Calculated properties

Zn2AgHf (space group F-43m, No. 216); WC; near-Fermi-level density of states (DOS, window half-width ≈ 0.2 eV): 0.360 states/eV per atom; average electron speed at the Fermi level: 6.746 10⁵ m/s
InAl5AsSb5 (space group P3m1), +1.5% biaxial strain in the (11-20) plane; r²SCAN; volume per atom: 29.9 Å^3/atom